crystal & symmetry & system & theory & result \\
\hline
Fe$_{6}$PtCo & P4/mmm & +3% (110) biaxial strain, out-of-plane dimension fixed & EAM (force field) & energy relative to the unstrained cell 26.61 meV/atom; mean in-plane stress, positive in tension 11.48 GPa \\
NaHSeO$_{4}$ & P2$_{1}$/c & same cell size and shape as NaHSO$_{4}$ & DFT-PBE & mean electron mass 0.65 electron masses \\